DFT results

crystal	symmetry	case	theory	remark	result
wurtzite Al0.67Sc0.33N(0001) capacitor with short-circuited Pt(111) electrodes	-	8 cation planes thick, ordered alloy with zigzag chains of the rarer cation, fcc Pt strained to fit the film, abrupt single-domain model, with Al in place of all the outermost cations at its top interface, at the top electrode	PBEsol with a finer k-mesh on r2SCAN+rVV10 geometries	the same calculation in r2SCAN+rVV10 missed its lab check; includes any change in the interface's bonding	n-type SBH difference between polarization states (away from minus toward the electrode) 0.04 eV
the gas-phase reaction Si(SiCl3)(OMe)3 → Si(OMe)3 + SiCl3	-	-	a collision-limit estimate on ωB97M(2)//PBE0-D3(BJ)	not checked against measurements	log10 of an upper bound on the high-pressure rate constant in s⁻¹ at 200 °C -18.5; log10 of an upper bound on the high-pressure rate constant in s⁻¹ at 300 °C -11.8; log10 of an upper bound on the high-pressure rate constant in s⁻¹ at 400 °C -7.1
surface decomposition of CH2CH* to CH2C* + H* on the Si termination of tetragonal-phase MoSi2(112)	-	-	r2SCAN+rVV10//rev-vdW-DF2	not checked against measurements; the surface itself rearranges	energy change of the surface reaction, each species adsorbed on its own -0.30 eV
polar Pca2₁ phase of ZrO2 with 3.12 cat.% Sr and compensating vacancies on 1.56% of O sites	-	on a (001) polar-phase template at -1% epitaxial strain, in its own energetically favored orientation, one Zr31SrO63 quasirandom configuration	HSE06 on r2SCAN+rVV10 geometries	not checked against measurements	E_HOMO − E_HOMO(polar Pca2_1 film), anion-aligned 0.00 eV; conduction band minimum relative to that of the polar Pca21 film (aligned at the anions) 0.00 eV
a 4-layer stack of BN in Ab Bc Cb Ba stacking	-	sites lettered from the bottom, anions in capitals	r2SCAN+rVV10	-	interplanar spacing across the van der Waals gap between layers 1 and 2 from the bottom 3.278 Å; interplanar spacing across the van der Waals gap between layers 2 and 3 from the bottom 3.276 Å; interplanar spacing across the van der Waals gap between layers 3 and 4 from the bottom 3.275 Å
monoclinic zirconia	-	K_i diffusion, path: the lowest for long-range travel along one line, charge +1	DFT (PBEsol)	a rival form or path lies close; not checked against measurements	lowest principal component of the activation elastic dipole tensor, transition state minus the orientation average of the ground state (positive if the crystal expands) -1.8 eV; ΔP_2 (ΔP_1 ≤ ΔP_2 ≤ ΔP_3), principal values of the saddle-point elastic dipole minus the orientation-averaged ground-state dipole, positive = expansive 13.9 eV; maximum eigenvalue of the elastic dipole difference P_saddle − ⟨P_gs⟩, with ⟨ ⟩ the average over orientations (positive = expansive) 16.0 eV
lithium interstitial in amorphous SiOCN with 11% hydrogen	-	mean of per-cell minimum-energy sites	r2SCAN+rVV10 on r2SCAN geometries	not checked against measurements; the glass is a bond-switching model; charge or spin leaves the guest in some cells	charge-state transition level (+/0) referenced to the VBM 3.59 eV
amorphous InGaZnO4 of low density (5.24 g/cm³)	-	O atom (bonded to 1 In, 1 Ga and 1 Zn; 3.18 Å from the defect) at interstitial H (charge -1; as a hydroxyl; nearest metals In at 2.6 Å, In at 2.6 Å, Ga at 2.7 Å, Ga at 2.8 Å and In at 2.8 Å)	r2SCAN meta-GGA	such values missed their lab check; a learned potential made the glass; metals trap two of the electrons, and in HSE06 such forms are almost never as stable as charge +1	¹⁷O NMR quadrupolar coupling parameter C_Q 4.95 MHz; EFG tensor asymmetry 0.51
non-crystalline silicon oxycarbide containing 9 atom % C but no H (simulation cell Si42C10O64)	-	one Ar atom, TS at one cell's bottleneck, 12 Si/1 C/11 O ring, center 2.79 Å from nearest undisplaced glass atom, min. contact Ar–O 2.88 Å	r2SCAN+rVV10	the glass is a bond-switching model; the top is approximate, as no saddle converged	atoms-in-molecules (AIM) charge on argon 0.00 e; maximum atomic displacement of the glass 0.08 Å; glass-network distortion energy ΔE_dist 0.02 eV
β-Mo2N(001) surface reaction MoO2(NH2)Br2(ad) + H(ad) → MoO2(NH2)Br(ad) + HBr(ad) (Mo/N termination)	-	-	optB88-vdW//rev-vdW-DF2	the same calculation in rev-vdW-DF2 missed its lab check; a much lower path may exist; only an estimate, as no saddle converged	E_a relative to separately adsorbed reactants 1.73 eV
Pd(acac)2 adsorbed on α-cristobalite SiO2(101) with 4.9 single silanols per nm²	-	coverage 0.61 × 10¹⁴ cm⁻², molecular state	rev-vdW-DF2//r2SCAN+rVV10	the same calculation in r2SCAN+rVV10 missed its lab check	binding energy to the surface (negative if bound) -1.37 eV
gaseous Ti(OMe)3(SMe)	-	name: (methanethiolato)trimethoxotitanium	binary-encounter-Bethe (BEB) theory on Hartree-Fock orbitals with an ωB97M-V threshold	not checked against measurements; Hartree-Fock's electronic state may differ from DFT's	total cross section for ionization by electron impact at 10 eV 0.438 Å²; total cross section for ionization by electron impact at 12 eV 1.13 Å²; total cross section for ionization by electron impact at 15 eV 3.13 Å²; total cross section for ionization by electron impact at 20 eV 7.46 Å²; total cross section for ionization by electron impact at 30 eV 14.5 Å²; total cross section for ionization by electron impact at 50 eV 20.6 Å²
gaseous Cu(SiH2Cl)	-	-	ωB97X-D3(BJ)	-	total dipole moment 4.49 D
beta-silicon nitride	P63/m	O interstitial complexed with O replacing N, charge 0, spin 1/2, on the N site with 3 Si at a mean 1.73 Å, about Cs symmetry, nucleus: O with 1 Si at 1.64 Å, part of the defect and with the most spin	HSE06 hybrid DFT	-	atomic p spin population ρ_p (PAW sphere) 0.555 electrons
O at an interstitial site in amorphous In-Ga-Zn oxide (In:Ga:Zn = 3:1:1 at. ratio)	-	where, in charge state 0, a peroxide bond joins an O lying 2.08 Å from Ga and 2.11 Å from In to an O lying 2.18, 2.24 and 2.43 Å from three In atoms, E_F at the conduction band bottom, referenced to half the energy of O2	HSE06 (relaxed in HSE06)	a learned potential made the glass; not checked against measurements, and a related check on crystals missed; one site in one model; a lower form of another sort isn't counted	energy required to form the defect in charge state -1 0.35 eV
monoclinic hafnium oxide	P21/c	Sr replacing Hf, lowest-energy configuration for each charge state	r2SCAN meta-GGA	not checked against measurements	defect relaxation volume in charge state -2 at E_F = E_VBM 15.1 Å3; V_rel (q = -2, E_F = CBM) 13.3 Å3; ∂E^f/∂ε_biax, (001) plane, tensile ε > 0, q = -2, E_F = VBM -314 meV/%; formation energy change per unit tensile strain under [100] uniaxial stress, q = -2, E_F at the valence band maximum -158 meV/%
dissociative (e,2e) ionization of gas-phase Te(NH2) to Te⁺ and neutral NH2	-	-	PBE0-D3(BJ)//ωB97X-D3(BJ)	not checked against measurements	thermochemical reaction threshold ΔE(0 K) 11.25 eV
the gas-phase dissociation InI → In + I	-	-	r2SCAN-D4//ωB97X-D3(BJ)	not checked against measurements	bond dissociation energy at 0 K 3.26 eV
Si0.5Ge0.5(100)-(2×1), with one Cl on each dimer atom	-	reaction Ge2H6 → GeH2(GeH3)* + H*, 1.22 nm² cell	r2SCAN+rVV10	not checked against measurements; one random arrangement of the alloy	final-state energy with products adsorbed, relative to reactants at infinite separation 0.19 eV
amorphous Al2O3 with 7.2 OH/nm²	-	methoxytrimethylsilane adsorbed, cell footprint 1.11 nm²	HSE06-D3(BJ)//r2SCAN+rVV10	not checked against measurements; one patch of a glass that a learned potential made; the slab has a lower form	molecular adsorption energy, E(surface + molecule) − E(surface) − E(molecule) -1.17 eV
(100) facet of δ-ZnCl2	-	reaction Zn* + 2 Cl* + H(Me2amd)(g) → Zn vacancy + ZnCl(Me2amd)(g) + HCl(g) (Me2amd = N,N'-dimethylacetamidinate) at a top Zn atom (originally bonded to 4 Cl), simulation cell with a 1.82 nm² cross-section parallel to the surface	rev-vdW-DF2//r2SCAN+rVV10	r2SCAN+rVV10 missed its lab check on which materials etch	energy of the overall reaction per atom removed 2.72 eV
Si(100)-(2×1), with one H on each dimer atom	-	reaction Si2H6 → SiH2(SiH3)* + H* (opening one of the surface's Si-Si bonds), 1.18 nm² cell	rev-vdW-DF2//r2SCAN+rVV10	not checked against measurements	final-state energy with products adsorbed, relative to reactants at infinite separation -0.37 eV
CCHCHCHCHC adspecies on the Si termination of C54 TiSi2(111)	-	-	rev-vdW-DF2	this method missed its lab check	formation energy with CH4(g) and H2(g) as reference states 7.22 eV
amorphous HfO2 between TiN(001) electrodes with 5.2 more O per nm²	-	O atom (bonded to 1 Ti at 1.83 Å and 2 Hf at 2.07 to 2.10 Å; 2.8 Å from the defect's centre; 1.8 Å into the amorphous HfO2 from the electrode's outer plane) at interstitial O (1.8 Å into the amorphous HfO2 from the electrode's outer plane) in a stack	r2SCAN ΔSCF	atoms' shifts narrowly missed their lab check; one small model of the interface; the stack has a lower, rebuilt form; includes a wider rearrangement of the stack; atoms move off their sites	O 1s binding energy shift with respect to the same atom without the defect -0.23 eV